{"compound": "monoclinic Hg₂TeI₃", "space_group": "P2₁/c, monoclinic", "method": "r²SCAN+D4", "total magnetic moment per atom [Bohr magnetons per atom]": 0.00}
{"compound": "tetragonal BaAg₂O₂", "space_group": "I4₁/amd, tetragonal", "method": "r²SCANh", "total magnetic moment per atom [Bohr magnetons per atom]": 0.00}
{"compound": "orthorhombic HoFeC₂", "space_group": "Amm2, orthorhombic", "method": "r2SCAN", "remark": "4f moments left out", "total magnetic moment per atom [Bohr magnetons per atom]": 0.00}
{"compound": "monoclinic Sr₈Cu₄Mn₆O₁₅S₄", "space_group": "C2/m, monoclinic", "method": "r²SCAN+rVV10", "remark": "the magnetic order is undecided", "total magnetic moment per atom [Bohr magnetons per atom]": 0.20}